First-principles data

(0001) surface of ruthenium carrying 4.0 F per nm² on the terrace, etch step *RuF5 + *F → RuF6(g) (the Ru is an adatom, and takes F from the terrace), cell area 1.01 nm²; RPBE//r2SCAN+rVV10 (remark: not checked against measurements); reaction energy (to the adsorbed product in its lowest form found) 0.59 eV
AlCl* + * → Al* + Cl* on Mo(110), with * a surface site; r2SCAN+rVV10//rev-vdW-DF2 (remark: this method puts whole depositions too far uphill); reaction energy (each species adsorbed separately) -0.35 eV